Simulation summary

- otherwise H-covered Ge(001)-2×1, reaction CH3* + H* → CH4(g) (recombinative desorption) at neighbouring atoms of two dimers in one row (Ge-CH3 and Ge-H), 2.56 nm² cell: HSE06-D3(BJ)//r²SCAN+rVV10 with a ωB97M-V cluster correction (remark: not checked against measurements) overall reaction energy, products separated 1.44 eV, reaction energy ΔE before by-product desorption, products adsorbed 1.24 eV, desorption energy of the gas-phase product 0.20 eV
- amorphous Ta2O5 between TiN(001) electrodes with 5.2 more O per nm², O atom (bonded to 2 Ta at 1.87 to 1.92 Å with an angle of 157°; 3.4 Å from the defect's centre; 5.2 Å into the amorphous Ta2O5 from the electrode's outer plane) at N on O's site (2.0 Å into the amorphous Ta2O5 from the electrode's outer plane) in a stack: r²SCAN ΔSCF (remark: atoms' shifts narrowly missed their lab check; one small model of the interface; the shift's zero is unsure by a few tenths of an eV) O 1s core-level shift relative to the mean binding energy 3 to 5.5 Å from the metal in defect-free amorphous Ta2O5 -0.16 eV
- amorphous-phase GeSe, reaction Ge-Se + H2 → Ge-H + H-Se of one molecule with one Ge-Se bond, at one 2.38 Å bond picked as typical, with the attacked Ge bonded to 2 Se and 2 Ge, and the leaving Se to 2 Ge at an angle of 105° to the bond: r²SCAN+rVV10 (remark: a learned potential made the glass) zero-point correction ΔE_ZPE for the intact molecule adjacent to the bond before reaction (vs. isolated molecule and pristine glass) 0.12 eV, zero-point energy correction to the reaction energy (relative to the free gas and the empty glass) 0.13 eV
- Ni(CH3N(CH3)CH2CHN(CH3)CH3)Cl2* dissociation to NiCl2* and CH3N(CH3)CH2CHN(CH3)CH3* on Al-terminated NiAl(100): r²SCAN+rVV10//rev-vdW-DF2 (remark: the same calculation in rev-vdW-DF2 missed its lab check; the saddle has no imaginary mode on a rigid slab; an earlier saddle may be higher) forward barrier Ea,fwd, referenced to the adsorbed reactant 0.29 eV
- SnSe2/Al2Se3 heterobilayer with polar α-In2Se3-type Al2Se3, 1×1 on 1×1 cells, the polar layer strained to fit, the polar layer's dipole towards SnSe2, which lies on its fourfold side: optB86b-vdW (remark: not checked against measurements; rough, as the gap is nearly or fully closed) ΔV (vacuum above minus vacuum below) 1.346 V
- ordered Hf0.5Zr0.5O2 (space group No. 7), La replacing Hf next to an interstitial H atom, polar orthorhombic phase, Hf and Zr in alternate (001) planes, charge -1, spin 1/2, about C1 symmetry, nucleus: Zr with 7 O at 2.07 to 2.30 Å, with the most spin: DD-PBE0 on HSE06 geometries (remark: hardly checked against measurements for such a metal; this charge is never the stable one; much of the isotropic part may be the PAW potential's error; the isotropic part is numerically unsure by about 3 MHz; the orbital term is left out, and may be large; the isotropic part lacks core polarization) isotropic component of the ⁹¹Zr hyperfine tensor 22.6 MHz
- β-Si3N4, Mg replacing Si next to Ti replacing Si, charge -1, spin 1/2, about C1 symmetry, nucleus: N with 3 Si at 1.74 to 1.76 Å, 2.86 Å from the atom with the most spin: DD-PBE0 on HSE06 geometries ¹⁴N Fermi contact hyperfine constant 5.15 MHz, dipolar hyperfine coupling T of ¹⁴N (A∥ = A_iso + 2T) 4.36 MHz, ¹⁴N quadrupole coupling constant e²qQ/h -1.61 MHz, site spin magnetisation (Voronoi-cell integration) 0.074 electrons
- Ca-Hf co-doped wurtzite Al0.67Sc0.33N with 4.17% Ca and 4.17% Hf on the cation sites, stress-free, one quasi-random Al28Sc16Hf2Ca2N48 cell: r²SCAN+rVV10 (remark: this method missed its lab check) basal-plane high-frequency permittivity ε∞,11, 3 ∥ c 5.13, ion-clamped dielectric constant parallel to c 5.38
- hydroxylated alpha-phase Al2O3 (0001) with 15.3 × 10¹⁴ bridging OH groups per cm², N atom (in a molecule with no bond to the surface; bonded to 2 C and Hf; one of 4 alike) of intact adsorbed Hf(NEt2)4, coverage 0.73 per nm²: r²SCAN+rVV10 N-C bond length (min) 1.46 angstrom, longest N-C bond distance 1.47 angstrom, bond length d(N-Hf) 2.07 angstrom, height above the topmost non-hydrogen atom of the adsorbate-free surface 3.3 angstrom
- TiTaN2 (space group No. 141), interstitial vanadium atom, an ordered alloy: RPBE on r²SCAN geometries (remark: not checked against measurements) heat of solution of V from bulk vanadium 6.11 eV
- polar orthorhombic (Pca21) ZrO2 with Sr on 6.25% of the cation sites and compensating vacancies on 3.12% of the O sites, (111) film at -2% biaxial strain, one quasi-random Zr30Sr2O62 cell, lowest unconstrained path found for polarization reversal in 32 formula units: DFT (r2SCAN) (remark: not checked against measurements; the path passes a structure below both polar states) polarization reversal barrier 21.4 meV per formula unit
- Ni2Al3 (space group P-3m1), free-standing 0.47 nm diameter [10-10] nanowire, 9 atoms per repeat, as Al5Ni4, 300 K, current along the wire: RPBE on rescaled r²SCAN geometries (remark: not checked against measurements; partly reconstructed from the ideal cut; functionals differ widely on its moments; its moments gain little, and may vanish with more k-points) ballistic Landauer conductance 3.42 G₀, Sharvin conductance per unit cross section GSh/A 1.46 ×10¹⁵ S/m², per-area ballistic conductance ratio (G/A)/(G/A)_bulk 2.50, conductivity relative to bulk at the same constant relaxation time 1.61
- amorphous GaZnO_x (Ga/Zn = 5/1), Ga atom (with a share of the trapped electrons; neighbours O at 1.92, 1.93 and 1.99 Å; nearest metal Ga at 2.53 Å; 1.47 Å from the defect) at an O vacancy (charge 0; the missing O was bonded to 3 Ga; nearest metals Ga at 1.5 Å, Ga at 1.6 Å, Ga at 2.3 Å, Ga at 3.4 Å and Ga at 3.4 Å): r²SCAN ΔSCF (remark: not checked against measurements; a learned potential made the glass) EB(Ga 2p) − ⟨EB(Ga 2p, defect-free film)⟩ -0.48 eV
- rutile SnO2 (space group No. 136), Ta replacing Sn next to a vacancy on the Sn sublattice, charge -2, spin 1/2, about C1 symmetry, nucleus: Sn with 6 O at 2.02 to 2.08 Å, 2.07 Å from the atom with the most spin: PBEsol on HSE06 geometries site spin magnetisation (Voronoi-cell integration) -0.006 electrons
- wurtzite ZnO (space group P63mc), Ag on Zn's site next to Al on Zn's site, charge 0, C1 symmetry, local vibrational mode: the 5th highest of 8, mostly of atoms other than the defect's Al, in a phonon gap: DFT (r2SCAN) fractional contribution to the mode kinetic energy from a Zn atom in the neighbourhood of the defect 0.03
- an intermediate of the gas-phase ligand exchange Nb(N(CH3)2)5 + AlH(CH3)2 → NbH(N(CH3)2)4 + Al(N(CH3)2)(CH3)2, singlet, with both the old and the new bonds: PBE0-D3(BJ)//ωB97X-D3(BJ) (remark: not checked against measurements) ΔH(298 K) relative to separated reactants -146.7 kJ/mol
- Mg-V co-doped wurtzite AlN with 8.33% Mg and 4.17% V on the cation sites, stress-free, one quasi-random Al42Mg4V2N48 cell, lowest unconstrained path found for polarization reversal in 48 formula units: r²SCAN+rVV10 (remark: not checked against measurements) polarization reversal barrier 84.2 meV per formula unit
- one additional Cl atom incorporated in an amorphous Ru70Ta30 matrix, in one cell, at the most stable site, with nearby atoms Ru 2.30, Ru 2.35, Ru 2.41, Ta 2.51, Ta 2.59, Ru 2.74, Ta 3.00, Ta 3.06 Å away, without zero-point energy: DFT (r2SCAN) (remark: not checked against measurements; a most stable site has a host atom moved to another place, and a lower one may have been missed; a learned potential made the glass) energy of solution per solute atom at the most favorable site with respect to gas-phase Cl2 1.46 eV
- the gas-phase dissociation SiCl3(StBu) → SiCl2(StBu) + Cl: CCSD(T)//ωB97X-D3(BJ) (remark: not checked against measurements) bond dissociation energy D_0 4.62 eV
- an extra Ni atom in amorphous Nb2O5, charge +1, mean over cells' lowest sites: DFT (r2SCAN) (remark: a learned potential made the glass; charge or spin leaves the guest in some cells) net Bader charge of Ni 1.14 e, M_tot 2 Bohr magnetons
- tetragonal SrTiO3, Zn replacing Ti, charge -1, spin 1/2, about C1 symmetry, nucleus: Zn with 6 O at 2.04 to 2.15 Å, part of the defect, 2.15 Å from the atom with the most spin: r²SCAN on HSE06 geometries (remark: this charge is never the stable one; some of the distortion may be the host's own) ⁶⁷Zn quadrupolar coupling constant CQ 14.7 MHz, site spin magnetisation (Voronoi-cell integration) 0.031 electrons
- monoclinic (P21/c) HfO2 with Si on 6.25% of the cation sites and Ti on 6.25% of the cation sites, stress-free, one quasi-random Hf28Si2Ti2O64 cell: r²SCAN+rVV10 (remark: a more distorted form of the stress-free monoclinic phase is lower) effective coordination number of Si 4.9, mean interatomic distance from Si to its bonded neighbors 1.783 angstrom, effective coordination number of Hf 6.5, mean interatomic distance from Hf to its bonded neighbors 2.110 angstrom, effective coordination number of Ti 5.8, mean interatomic distance from Ti to its bonded neighbors 1.993 angstrom
- O vacancy with added H near the Al2O3/As-terminated In0.5Ga0.5As(001) interface, 1.8 Å into the amorphous Al2O3 from interface 1, the upper As-terminated (001) face of In0.5Ga0.5As against Al2O3: DFT (r2SCAN) (remark: one site in one model; not checked against measurements) H binding energy (positive if bound) relative to interstitial H 5.0 Å into amorphous Al2O3, Fermi level at the VBM of In0.5Ga0.5As 0.83 eV, binding energy of H relative to an interstitial H 5.0 Å into the amorphous Al2O3, EF at the In0.5Ga0.5As midgap (positive = bound) 0.64 eV, Eb (>0 bound) vs. interstitial H at 5.0 Å in a-Al2O3, EF = E_CBM(In0.5Ga0.5As) 0.45 eV
- amorphous GaZnO_x (Ga/Zn = 1/2), O atom (bonded to 4 Zn; 2.66 Å from the defect) at interstitial H (charge +1; as a hydroxyl; nearest metals Ga at 2.5 Å, Zn at 2.6 Å, Zn at 2.7 Å, Ga at 2.8 Å and Zn at 3.0 Å): DFT (r2SCAN) (remark: not checked against measurements; a learned potential made the glass; includes a lasting rearrangement of the glass; without the cell's charged background, about 0.2 eV higher per unit of positive charge; with the core hole its sign may differ) O 1s BE shift (initial state only) vs. mean O BE of the defect-free film 0.06 eV, initial-state ΔBE(O 1s) vs. the same atom without the defect 0.07 eV
- the second transition state in the aqueous cleavage of the Si-Ge bond of Si(OH)3-GeH3 (a cluster model of SiGe) by acid hydrolysis with H3O⁺, 3 further explicit waters, etchant at 1 mol/L, associative path; at this point: Si-Ge breaks and H transfer: B3LYP-D4/C-PCM length of the Si–Ge bond to the leaving group 3.111 angstrom, imaginary frequency magnitude 110 cm^-1
- α-cristobalite SiO2(101) with 4.9 single silanols per nm², band of the symmetric C-H stretch of CH3 bonded to C (mixed with the antisymmetric C-H stretch of CH2 bonded to C and N; 3 modes per cell) at the reacting site after the step O-H* + Hf(NEtMe)4 → O-Hf(NEtMe)3* + HNEtMe, 1.6 nm² cell: r²SCAN+rVV10 (remark: such values missed their lab check in r2SCAN+rVV10; the product may have lower forms) intensity-weighted band centre (harmonic) 3012 cm^-1, anharmonic frequency (Morse estimate) 2882 cm^-1, harmonic freq. (deuterated, H → D) 2164 cm^-1
- the gas-phase protolysis Ga(C2H5)F2 + HF → GaF3 + C2H6: transition-state theory with Eckart tunneling on r²SCAN-D4//ωB97X-D3(BJ) (remark: the same calculation in ωB97M-V missed its lab check on rates) log₁₀ of the second-order rate constant (cm³ molecule⁻¹ s⁻¹) in the infinite-pressure limit at 100 °C -17.1, log₁₀ of the second-order rate constant (cm³ molecule⁻¹ s⁻¹) in the infinite-pressure limit at 200 °C -16.3, log₁₀ of the second-order rate constant (cm³ molecule⁻¹ s⁻¹) in the infinite-pressure limit at 300 °C -15.7, log₁₀ of the second-order rate constant (cm³ molecule⁻¹ s⁻¹) in the infinite-pressure limit at 400 °C -15.3
- hydroxylated monoclinic ZrO2(-111), with 4.5 bridging OH per nm², surface O atom (bonded to Zr, and to Ta of the adsorbate; 0.1 Å below the adsorbate-free surface's top heavy atom) beside intact adsorbed TaCl5, coverage 0.75 per nm²: r²SCAN on r²SCAN+rVV10 geometries (remark: a bond of the surface opens) net Bader charge of the oxygen atom in the ground state -1.17 e, atoms-in-molecules (AIM) charge on O with the core vacancy present and its charge counted -0.75 e
- clean C54-TiSi2(001) slab, surface Si atom (bonded to 2 Si and 2 Ti, and to C of the adsorbate; level with the adsorbate-free surface's top heavy atom; one of 2 alike) beside reacted CF (split into C (on Si and Ti) and F (on Ti)), coverage 0.64 per nm²: PBEsol ΔSCF on r²SCAN+rVV10 geometries (remark: its lab check passed, but had no case like this; the thin slab distorts; the surface is metastable, as it has a lower form; other products may be lower) Si 2p3/2 binding energy (referenced to the Fermi level, calibrated to one measured line) 99.73 eV, Si 2p3/2 binding energy shift relative to the substrate peak 0.58 eV
- H–Si(100)(2×1) with one Si–H bond per dimer atom, C atom (in C5H5Ni; bonded to H, 2 C and Ni; one of 5 alike) of the adsorbed product of the step Si-H* + NiCp2 → Si-Ni(C5H5)* + CpH, coverage 0.85 per nm²: r²SCAN on r²SCAN+rVV10 geometries (remark: the product may have lower forms; less sure, as electrons probably drifted into a level that the hole pulls down) atoms-in-molecules (AIM) charge on C with the core vacancy present and its charge counted -1.21 e, core-hole-induced increase in the adsorbate's Bader electron count (overestimates CT) 0.49
- P-4m2 phase of GaAlAs2 with beryllium substituted for 6.25% of its gallium atoms (6.8×10²⁰ dopants per cm³), ordered alloy, periodic array of neutral dopants, at the undoped r2SCAN lattice, no spin-orbit coupling: LAK on r²SCAN geometries (remark: the same calculation in HSE06 missed its lab check) energy upshift ΔE of the fundamental absorption edge 0.226 eV, hole optical mass 0.503 mₑ, unscreened plasma frequency 1.37 eV
- [Cr(NO3)2(H2O)4]⁺ in aqueous solution, octahedral, quartet, ligand bound by 2 O; ligand, in any protonation state: nitrate: ωB97M-V/SMD//B3LYP-D4 with no outer waters minimum Wiberg bond index between Cr and the ligand's O atoms 0.41, maximum Wiberg bond index between Cr and ligand O 0.42, lowest Cr–O(H2O) WBI 0.33, maximum Cr–OH₂ Wiberg bond index 0.37